Calculated properties

## Ir2CoSc3 (P-3m1, No. 164)
r2SCAN results
mean Bader charge on scandium atoms: 1.57 e
mean Bader charge on cobalt atoms: -0.75 e
mean Bader charge on iridium atoms: -1.98 e

## Al5Pd3Ba (Cmcm, No. 63)
r2SCAN results
mean Bader charge on barium atoms: 1.30 e
mean Bader charge on palladium atoms: -2.74 e
mean Bader charge on aluminum atoms: 1.38 e

## GaRhRuGe (F-43m, No. 216)
r2SCAN results
mean Bader charge on ruthenium atoms: -0.46 e
mean Bader charge on rhodium atoms: -0.57 e
mean Bader charge on gallium atoms: 0.63 e
mean Bader charge on germanium atoms: 0.40 e

## Tl2HgHfCl6 (R3)
r2SCAN+rVV10 results
mean Bader charge on thallium atoms: 0.77 e
mean Bader charge on mercury atoms: 0.05 e
mean Bader charge on hafnium atoms: 2.49 e
mean Bader charge on chlorine atoms: -0.68 e

## In8Au3Ba3 (C2/m, No. 12)
r2SCAN results
mean Bader charge on barium atoms: 1.20 e
mean Bader charge on gold atoms: -1.10 e
mean Bader charge on indium atoms: -0.04 e

## YTe2S (Cmcm, No. 63)
r2SCAN+rVV10 results
mean Bader charge on yttrium atoms: 1.97 e
mean Bader charge on tellurium atoms: -0.28 e
mean Bader charge on sulfur atoms: -1.41 e

## InZrSc2B (P4/mmm, No. 123)
r2SCAN results
mean Bader charge on scandium atoms: 1.51 e
mean Bader charge on zirconium atoms: 1.35 e
mean Bader charge on indium atoms: -1.96 e
mean Bader charge on boron atoms: -2.41 e

## USrRbBr6 (P-31c, No. 163)
r2SCAN+U results
mean Bader charge on rubidium atoms: 0.88 e
mean Bader charge on strontium atoms: 1.60 e
mean Bader charge on uranium atoms: 2.03 e
mean Bader charge on bromine atoms: -0.75 e

## YAgTe2 (P-421m)
r2SCAN+rVV10 results
mean Bader charge on silver atoms: 0.12 e
mean Bader charge on yttrium atoms: 1.86 e
mean Bader charge on tellurium atoms: -0.99 e

## Ba8As3PI4 (R-3m, No. 166)
r2SCAN+rVV10 results
mean Bader charge on barium atoms: 1.35 e
mean Bader charge on arsenic atoms: -1.87 e
mean Bader charge on phosphorus atoms: -1.91 e
mean Bader charge on iodine atoms: -0.82 e

## AgAu14Bi (P4/mmm)
r2SCAN results
mean Bader charge on silver atoms: 0.30 e
mean Bader charge on gold atoms: -0.08 e
mean Bader charge on bismuth atoms: 0.80 e

## PbCs2As2S6 (P-3m1, No. 164)
r2SCAN+rVV10 results
mean Bader charge on cesium atoms: 0.82 e
mean Bader charge on lead atoms: 1.30 e
mean Bader charge on arsenic atoms: 0.82 e
mean Bader charge on sulfur atoms: -0.76 e